First-principles data

Crystal; Space group; System; Functional; Refractive index at 1550 nm, if that lies below the direct gap; Birefringence at 1550 nm, if that lies below the direct gap
tetragonal AlGaCu2Te4; I-4; gap: HSE06, wavelength: 1550, thickness: 500; r2SCAN with independent particles and HSE06's gap, at 1550 nm; 3.02; 0.010